DFT results

crystal; symmetry; method; remark; result; measured
β-vanadium(V) oxide; -; r2SCAN+rVV10; -; "highest lattice vibrational frequency 1123 cm⁻¹; highest long-wavelength LO phonon frequency ωLO 1123 cm⁻¹; ⟨ωph⟩ 425 cm⁻¹; Debye temperature θD from the average phonon frequency 816 K; widest gap in the phonon density of states 84 cm⁻¹; zero-point energy correction 79.1 meV per atom"; -
Hf2La2O5Te2; I4/mmm; r2SCAN+rVV10; -; "highest lattice vibrational frequency 966 cm⁻¹; highest long-wavelength LO phonon frequency ωLO 966 cm⁻¹; ⟨ωph⟩ 252 cm⁻¹; Debye temperature θD from the average phonon frequency 484 K; widest gap in the phonon density of states 113 cm⁻¹; zero-point energy correction 46.9 meV per atom"; -
ordered Hg0.5Cd0.5Te; P3m1; r2SCAN+rVV10; may be too low, without LO-TO splitting; highest lattice vibrational frequency 156 cm⁻¹; -
orthorhombic palladium diselenide; -; r2SCAN+rVV10; may be too low, without LO-TO splitting; highest lattice vibrational frequency 271 cm⁻¹; -
Ta2N (ditantalum nitride); P-31m; r2SCAN; -; "highest lattice vibrational frequency 631 cm⁻¹; ⟨ωph⟩ 296 cm⁻¹; Debye temperature θD from the average phonon frequency 567 K; widest gap in the phonon density of states 289 cm⁻¹; zero-point energy correction 55.0 meV per atom; specific heat capacity at constant volume cV (T = 298 K) 0.162 kJ/(kg K)"; Ta2N (phase not stated): Debye temperature = 231 K
GdNa2Cl5; Pnma; r2SCAN; -; "highest lattice vibrational frequency 274 cm⁻¹; ⟨ωph⟩ 136 cm⁻¹; Debye temperature θD from the average phonon frequency 262 K; widest gap in the phonon density of states 0 cm⁻¹; zero-point energy correction 25.4 meV per atom; specific heat capacity at constant volume cV (T = 298 K) 0.502 kJ/(kg K)"; -
MnO2 (manganese dioxide); Fd-3m; r2SCAN+U; -; "highest lattice vibrational frequency 680 cm⁻¹; highest long-wavelength LO phonon frequency ωLO 656 cm⁻¹; ⟨ωph⟩ 445 cm⁻¹; Debye temperature θD from the average phonon frequency 854 K; widest gap in the phonon density of states 0 cm⁻¹; zero-point energy correction 82.8 meV per atom"; -
BiNiO5As; P-1; r2SCAN+U; -; "highest lattice vibrational frequency 877 cm⁻¹; highest long-wavelength LO phonon frequency ωLO 877 cm⁻¹; ⟨ωph⟩ 363 cm⁻¹; Debye temperature θD from the average phonon frequency 696 K; widest gap in the phonon density of states 156 cm⁻¹; zero-point energy correction 67.5 meV per atom"; -
PbSb2O6-type calcium metaantimonate; -; r2SCAN; -; "highest lattice vibrational frequency 707 cm⁻¹; highest long-wavelength LO phonon frequency ωLO 707 cm⁻¹; ⟨ωph⟩ 390 cm⁻¹; Debye temperature θD from the average phonon frequency 748 K; widest gap in the phonon density of states 82 cm⁻¹; zero-point energy correction 72.5 meV per atom"; -
CrAg3F8; C222; r2SCAN+U; "has imaginary modes; may be too low, without LO-TO splitting"; highest lattice vibrational frequency 566 cm⁻¹; -
Cs2ZrO3 (caesium zirconate); Cmcm; r2SCAN; -; "highest lattice vibrational frequency 725 cm⁻¹; highest long-wavelength LO phonon frequency ωLO 725 cm⁻¹; ⟨ωph⟩ 240 cm⁻¹; Debye temperature θD from the average phonon frequency 461 K; widest gap in the phonon density of states 41 cm⁻¹; zero-point energy correction 44.6 meV per atom"; -
Ir4Si5; P21/m; r2SCAN; -; "highest lattice vibrational frequency 506 cm⁻¹; ⟨ωph⟩ 252 cm⁻¹; Debye temperature θD from the average phonon frequency 484 K; widest gap in the phonon density of states 48 cm⁻¹; zero-point energy correction 46.9 meV per atom; specific heat capacity at constant volume cV (T = 298 K) 0.214 kJ/(kg K)"; -
CrAuF6; R-3; r2SCAN+U; -; "highest lattice vibrational frequency 544 cm⁻¹; highest long-wavelength LO phonon frequency ωLO 544 cm⁻¹; ⟨ωph⟩ 284 cm⁻¹; Debye temperature θD from the average phonon frequency 545 K; widest gap in the phonon density of states 19 cm⁻¹; zero-point energy correction 52.8 meV per atom"; -
NiSrTeO6; P312; r2SCAN+U; -; "highest lattice vibrational frequency 719 cm⁻¹; highest long-wavelength LO phonon frequency ωLO 718 cm⁻¹; ⟨ωph⟩ 400 cm⁻¹; Debye temperature θD from the average phonon frequency 767 K; widest gap in the phonon density of states 124 cm⁻¹; zero-point energy correction 74.4 meV per atom"; -
SiSeS; C2/m; r2SCAN+rVV10; -; "highest lattice vibrational frequency 588 cm⁻¹; highest long-wavelength LO phonon frequency ωLO 584 cm⁻¹"; -
Ti2(SO4)3 (titanous sulfate); P-1; r2SCAN+U; -; "highest lattice vibrational frequency 1281 cm⁻¹; highest long-wavelength LO phonon frequency ωLO 1279 cm⁻¹; ⟨ωph⟩ 517 cm⁻¹; Debye temperature θD from the average phonon frequency 992 K; widest gap in the phonon density of states 324 cm⁻¹; zero-point energy correction 96.1 meV per atom"; -